DFT results

Compound & Symmetry & System & Method & Remark & Result \\
\hline
ordered Ge$_{0.5}$Si$_{0.5}$B$_{19}$As$_{19}$(0001) surface & P3 & - & DFT-r2SCAN & may be polar & surface energy per unit area 2.12 J/m2 \\
NiO2 & Fd-3m & - & r2SCAN+U & - & fully quasiharmonic direction-averaged coefficient of linear thermal expansion at room temperature (r²SCAN+U) 4.8 10⁻⁶/K; absolute ratio of negative- to positive-Grüneisen mode contributions to thermal expansion at room temperature, calculated with r²SCAN+U 0.00 % \\
K2Cu3Se3 & P63/mcm & (20-23) surface & r2SCAN+rVV10 & - & surface energy per unit area 0.34 J/m2 \\
Ge$_2$S$_2$Sr & P$\bar{3}$m1 & - & r2SCAN+rVV10 & - & magnetic moment per atom 0.00 Bohr magnetons per atom \\